Simulation summary

Task: estimate the r²SCAN result for interstitial C at the asymmetric 52.2° grain boundary (3 -4 0)/(2 -11 10) (Σ75) in CsCl-type RuAl (site ranked 113 of 125 from the most stable by a learned potential, 0.75 solute atoms per nm²) (remark: not checked against measurements).
Answer: segregation energy relative to the most stable site in bulk RuAl (negative if bound) 1.15 eV